First-principles data

r2SCAN+rVV10 predicts that TlSbO2 (C2/c) has a formation energy from the elements of -1.21 eV atom⁻¹.
r2SCAN+U gives In2Hf3O9 (C2) a formation energy from the elements of -3.11 eV atom⁻¹.
DFT-HSE06 gives Li2CrO3 (Fddd) a formation energy from the elements of -2.10 eV atom⁻¹.
DFT-r2SCAN predicts that I8La8Sb3 (P-3m1, #164) has a formation energy from the elements of -1.53 eV atom⁻¹.
DFT-HSE06 gives BaO6Sr5 (P4/mmm, #123) a formation energy from the elements of -2.71 eV atom⁻¹.
r2SCAN+rVV10 gives Lu2Te3 (R-3c, #167) a formation energy from the elements of -1.51 eV atom⁻¹.
DFT-r2SCAN predicts that H6Li3Ni (R-3m, #166) has a formation energy from the elements of -0.26 eV atom⁻¹.
DFT-PBEsol predicts that CaCu2Ga (R-3m, #166) has a formation energy from the elements of -0.27 eV atom⁻¹.